Simulation summary

1. a-Si<sub>3</sub>N<sub>4</sub> surface bearing 4.3 NH<sub>2</sub> groups and 4.3 NH groups per nm², reaction N-H* + HfCl4 → N-HfCl3* + HCl, 1.16 nm² periodic slab model: optB88-vdW//r2SCAN+rVV10 (remark: not checked against measurements; its edge-sharing tetrahedra may be unusually reactive; one patch of a glass that a learned potential made; the slab has a lower form) reaction energy from the separated reactants to the adsorbed products -1.24 eV, E(separated products) − E(separated reactants) -0.76 eV, byproduct desorption energy, E<sub>des</sub> 0.48 eV
2. abstraction YCl<sub>3</sub>(g) + H(g) → YCl<sub>2</sub>(g) + HCl(g): transition-state theory with Eckart tunneling on CCSD(T)//ωB97X-D3(BJ) (remark: not checked against measurements; its basis overbinds saddles with such heavy atoms, so the barrier is probably too low) base-10 logarithm of the limiting high-pressure rate constant k<sub>∞</sub> in cm³ molecule⁻¹ s⁻¹ at 100 °C -19.1, base-10 logarithm of the limiting high-pressure rate constant k<sub>∞</sub> in cm³ molecule⁻¹ s⁻¹ at 200 °C -16.6, base-10 logarithm of the limiting high-pressure rate constant k<sub>∞</sub> in cm³ molecule⁻¹ s⁻¹ at 300 °C -15.2, base-10 logarithm of the limiting high-pressure rate constant k<sub>∞</sub> in cm³ molecule⁻¹ s⁻¹ at 400 °C -14.3
3. bond-cleaving attack of HF, accompanied by HCl, on the Si–N bond of the Si3N4 cluster model Si(NHSiH<sub>3</sub>)<sub>2</sub>(OH)-NHSiH<sub>3</sub> in water, microsolvated by 3 additional H2O, c(preassociated etchant) = 1 mol/L, associative path: PBE0-D3(BJ)/SMD//B3LYP-D4 (remark: this method missed its lab check; ωB97M-V's Si-N barriers are far below those from measured etch rates) effective activation Gibbs energy at 25 °C (maximum rise above the lowest preceding minimum, reactants included) 40.3 kJ/mol, log10 k (Eyring, per bond, k in s⁻¹, 25 °C, 1 M preassociated etchant) 5.7
4. zinc indium gallium oxide ZnInGaO<sub>4</sub> [R3m, #160], W<sub>i</sub>: r2SCAN meta-GGA (remark: the guest may have taken a host atom's site; this charge state isn't settled) net atomic charge of W from Bader analysis, defect charge state +6 3.05 e, net atomic charge of W from Bader analysis, defect charge state +5 2.74 e, net atomic charge of W from Bader analysis, defect charge state +4 2.64 e
5. GaAs [F-43m], ordered alloy with Al on 1 of 4 Ga sites, neutral Ga3AlAs4 cell of symmetry P-43m, in tension along [111], other stresses relaxed: r2SCAN meta-GGA ΔV/V<sub>0</sub> at 1% tensile strain 0.7 %, ΔV/V<sub>0</sub> at 2.5% tensile strain 1.6 %, ΔV/V<sub>0</sub> at 5% tensile strain 3.4 %, ΔV/V<sub>0</sub> at 7.5% tensile strain 5.3 %, ΔV/V<sub>0</sub> at 10% tensile strain 7.3 %, ΔV/V<sub>0</sub> at 12.5% tensile strain 9.4 %
6. gas-phase dissociative electron attachment e⁻ + Mo(iPrCp)H → Mo(iPrCp)⁻ + H: r2SCAN-D4//ωB97X-D3(BJ) (remark: not checked against measurements; a ground state's spin is unsure) reaction threshold energy from thermochemistry at 0 K 1.97 eV
7. a Ge vacancy near the interface of SiO2 on Si0.75Ge0.25(001) strained to Si, 2.1 Å into the Si0.75Ge0.25 from interface 1, at a site bonded to 1 Ge + 3 Si: TASK (remark: one site in one model; one charge is only metastable; the defect moves or rebonds away from this site; includes a wider rearrangement of the stack; the same calculation in HSE06 missed its lab check) (+1/0) charge transition level above the VBM of Si<sub>0.75</sub>Ge<sub>0.25</sub> -0.18 eV
8. adlayer of TaCp on N-terminated ε-TaN(10-11), periodic surface cell of 1.12 square nanometres: r2SCAN+rVV10//rev-vdW-DF2 (remark: not checked against measurements) adsorbate formation energy averaged over the layer, 0.9 nm⁻², with chemical potentials set by Ta(s), CH<sub>4</sub>(g) and H<sub>2</sub>(g) 4.51 eV, adsorbate formation energy averaged over the layer, 1.8 nm⁻², with chemical potentials set by Ta(s), CH<sub>4</sub>(g) and H<sub>2</sub>(g) 4.48 eV, adsorbate formation energy averaged over the layer, 2.7 nm⁻², with chemical potentials set by Ta(s), CH<sub>4</sub>(g) and H<sub>2</sub>(g) 4.54 eV, adsorbate formation energy averaged over the layer, 3.6 nm⁻², with chemical potentials set by Ta(s), CH<sub>4</sub>(g) and H<sub>2</sub>(g) 4.59 eV, adsorbate formation energy averaged over the layer, 4.5 nm⁻², with chemical potentials set by Ta(s), CH<sub>4</sub>(g) and H<sub>2</sub>(g) 5.21 eV
9. gas-phase negative ion formation via e⁻ + TeO<sub>2</sub>Br<sub>2</sub> → TeOBr<sub>2</sub>⁻ + O: B2GP-PLYP-D3(BJ)//ωB97X-D3(BJ) (remark: not checked against measurements) reaction threshold energy from thermochemistry at 0 K -0.80 eV
10. electron-induced dipolar dissociation (DD) of an isolated TiBr molecule into Ti⁺ and Br⁻: B2GP-PLYP-D3(BJ)//ωB97X-D3(BJ) (remark: not checked against measurements) reaction threshold energy from thermochemistry at 0 K 7.24 eV
11. C adlayer on the Si-terminated Mo<sub>5</sub>Si<sub>3</sub>(110) surface, periodic surface cell of 1.01 square nanometres: rev-vdW-DF2 (remark: not checked against measurements; the surface itself rearranges) average formation energy per adsorbate at a coverage of 8.0 nm⁻², relative to gas-phase CH<sub>4</sub> and H<sub>2</sub> 2.28 eV, average formation energy per adsorbate at a coverage of 9.9 nm⁻², relative to gas-phase CH<sub>4</sub> and H<sub>2</sub> 2.29 eV, average formation energy per adsorbate at a coverage of 11.9 nm⁻², relative to gas-phase CH<sub>4</sub> and H<sub>2</sub> 2.38 eV, average formation energy per adsorbate at a coverage of 12.9 nm⁻², relative to gas-phase CH<sub>4</sub> and H<sub>2</sub> 2.44 eV
12. gaseous ZrCl3(NC4H8)⁻, doublet, anion of: trichloro(pyrrolidino)zirconium: ωB97X-D3(BJ) net atomic charge of zirconium in the Hirshfeld scheme 0.38 e, lowest Cl Hirshfeld atomic charge -0.36 e, maximum Cl partial atomic charge (Hirshfeld) -0.35 e, Hirshfeld charge on the pyrrolidino ligand -0.30 e, Hirshfeld spin population ρ<sub>spin</sub>(Zr) 0.82, Hirshfeld spin population per Cl atom 0.04
13. gas-phase reaction SiCl4 + H2O → SiCl3(OH) + HCl: CCSD(T)//PBE0-D3(BJ) (remark: not checked against measurements; the barrier from the reactants' complex may be much higher) H<sub>TS</sub> − ΣH(separated reactants) at 298 K, one step 95.9 kJ/mol
14. AlN(0001) with 75% of the surface Al atoms bearing NH<sub>2</sub> and 25% bearing NH<sub>3</sub>, reaction N-H* + HfCp2Cl2 → N-Hf(C5H5)2Cl* + HCl (HfCp2Cl2 = dichlorobis(cyclopentadienyl)hafnium), 1.00 nm² periodic slab model: optB88-vdW//r2SCAN+rVV10 (remark: not checked against measurements; crowded by its periodic images; the polar slab has an unscreened field) E(separated products) − E(separated reactants) 1.30 eV
15. yttrium cobalt silicide YCo<sub>2</sub>Si<sub>2</sub> [I4/mmm, #139]: GGA-PBEsol (remark: not checked against measurements) electron-phonon interaction constant lambda 0.190, transport e-ph coupling strength in the a direction, λ<sub>tr</sub>,a 0.202, transport electron-phonon coupling constant λ<sub>tr</sub> along c 0.212, logarithmically averaged phonon energy ħω_log 25.5 meV
16. the gas-phase reaction SiF3(NHMe) → SiF3 + NHMe: r2SCAN-D4//PBE0-D3(BJ) (remark: not checked against measurements) ΔH<sub>diss</sub>(298 K) of the bond 434.5 kJ/mol